Task: estimate the r2SCAN on HSE06 geometries result for C on Si's site next to Zn on Si's site in diamond cubic Si (Fd-3m) (charge 0, spin 1, about C3v symmetry, nucleus: Si with 4 Si at 2.35 to 2.37 Å, 2.35 Å from the atom with the most spin, mean of 3 alike).
Answer: spin density integrated over the atom's Voronoi cell 0.007 electrons